DFT results

With r2SCAN on r2SCAN+rVV10 geometries, we obtain for a polar o-phase (Pca21) Hf0.5Zr0.5O2 (001) film with 6 layers of metal ions and vacuum on both sides (polar axis c, Hf and Zr in alternate planes, with 1 × (O added as a peroxide) on each face per 26 Å² cell, faces named by its polarization as cut) (remark: not checked against measurements; the film left that phase as it relaxed, and what it became depends on the search; rough, as the bare film leaves this phase) an energy change from the bare film (per O added as a peroxide, taking up O2, negative if favorable) of -0.060 eV.

With PBEsol on r2SCAN+rVV10 geometries, we obtain for a polar o-phase (Pca21) HfO2 (101) film with 8 layers of metal ions and vacuum on both sides (polar axis along c, 3 H2O adsorbed on each surface per 36 Å² cell) (remark: the same calculation in r2SCAN+rVV10 missed its lab check; includes the effect of the field from its faces' net charge; it may have no barrier to the lower form; only metastable) an energy change from the bare film (per H2O taken up, negative if favorable) of -1.434 eV.

With LDA on r2SCAN+rVV10 geometries, we obtain for a polar o-phase (Pca21) ZrO2 (111) film with 5 layers of metal ions and vacuum on both sides (polar axis along c, 1 H2O adsorbed on each surface per 46 Å² cell) (remark: the same calculation in r2SCAN+rVV10 missed its lab check; includes the effect of the field from its faces' net charge; it may have no barrier to the lower form; only metastable) an energy change from the bare film (per H2O taken up, negative if favorable) of -1.960 eV.